r2SCAN run on amorphous InGaZnO_x (In/Ga/Zn molar ratio 1/2/1), Ga atom (bonded to 5 O; 3.95 Å from the defect) at interstitial H (charge +1; as a hydroxyl; nearest metals Zn at 2.4 Å, In at 2.6 Å, In at 2.6 Å, Ga at 2.9 Å and Ga at 3.0 Å) (remark: such values missed their lab check; a learned potential made the glass) finished: ⁷¹Ga quadrupole coupling constant (C_Q) = -28.7 MHz, EFG asymmetry parameter η = 0.51
r2SCAN on r2SCAN+rVV10 geometries run on bare NiAl(110), surface Ni atom (bonded to H, 6 Al and 4 Ni; 0.2 Å below the adsorbate-free surface's top heavy atom; one of 3 alike) beside reacted trisilylamine (split into H7NSi3 (on Al and Ni) and 2 × H (on Ni)), coverage 1.08 per nm² (remark: other products may be lower) finished: ground-state QTAIM charge of Ni = -1.60 e, Ni Bader charge (core-hole state, incl. hole charge) = -0.83 e
rev-vdW-DF2 run on bare Mo(110), ordered monolayer of the carboxylic acid C7H6O2 (R-COOH → RCOO* + ½ H2, R = phenyl), 3.58 molecules per nm², 1 per cell (remark: a carboxylate has bent over, and binds through its carbon too) finished: mean count of surface attachment bonds = 8 per molecule, average length of the bonds between the molecule's oxygen and surface molybdenum = 2.22 Å, average length of the bonds between the molecule's carbon and surface molybdenum = 2.51 Å
PBEsol run on polar o-HfO2 with 6.25% of the cations replaced by Ce, (001)-oriented film at +2% biaxial strain, single Hf30Ce2O64 special quasirandom structure (remark: not checked against measurements) finished: mean static relative permittivity at constant strain = 26.2, clamped out-of-plane dielectric constant of the film (static) = 26.0, ε∞ (mean) = 5.32, static dielectric constant along the long a axis at fixed strain = 22.5, clamped static relative permittivity along b = 30.1, static relative permittivity εr along the polar c-axis at constant strain = 26.0
r2SCAN+rVV10 run on Si(100)-(2×1), with one F on each dimer atom, etch step (*Si)2(*SiF)SiF + H2O(g) → (*Si)2(*SiF)Si(OH) + HF(g) (H2O replacing F), 1.18 nm² cell finished: change in surface-normal dipole per cell at the TS vs. the pre-reaction surface (outward positive) = 0.50 e Å, Hirshfeld atomic charge q(Si) of the reacting atom at the TS = 0.17 e, Hirshfeld atomic charge q(F) of the reacting atom at the TS = -0.23 e, Hirshfeld atomic charge q(O) of the reacting atom at the TS = -0.15 e, Hirshfeld atomic charge q(H) of the reacting atom at the TS = 0.14 e, change in perpendicular dipole moment per cell from the starting surface to the end of the step (positive towards the vacuum, any evolved gas removed) = 0.24 e Å
RPBE + harmonic transition-state theory on rescaled rev-vdW-DF2 geometries and vibrations run on inward diffusion of O at the Cu(100) surface, 1.7 O atoms/nm², from its most stable site on the surface to that up to 2.15 Å deep finished: log₁₀(k/s⁻¹) at 200 °C = -12.3, log₁₀(k/s⁻¹) at 300 °C = -7.9, log₁₀(k/s⁻¹) at 400 °C = -4.9
CCSD(T)//ωB97X-D3(BJ) run on gaseous ReO2, name: rhenium dioxide (remark: not checked against measurements) finished: EA (vertical) = 2.41 eV, adiabatic electron affinity (EA_a) = 2.47 eV, negative-ion vertical detachment energy = 2.47 eV
rev-vdW-DF2//r2SCAN+rVV10 run on fluorinated anatase TiO2(101), with 10.3 F per nm², reaction Ti(acac)2* + F* + Sn(acac)2(g) → Ti(acac)3* + SnF(acac)(g) at a top Ti atom (originally bonded to 4 O and 2 F), 1.16 nm² cell (remark: not checked against measurements; a state may be metastable; crowded by its periodic images) finished: reaction energy of the ligand's uptake = 0.53 eV